r2SCAN+rVV10 run on bare W(110) surface, reaction AlMe3 → C3H8Al* + H* (by C-H scission; AlMe3 = trimethylaluminium) at a full inhibitor layer of butanethiol (bound by BuSH → C4H9S* + ½ H2; 6.1 per nm²), less one molecule per cell,, 1.48 nm² surface unit cell (remark: the inhibitors move aside, over an unknown barrier; the reference layer relaxed to a lower form) finished: Bader charge of the reacting W atom at the transition state = 0.34 e, Bader charge of the reacting C atom at the transition state = -0.92 e, Bader charge of the reacting H atom at the transition state = -0.20 e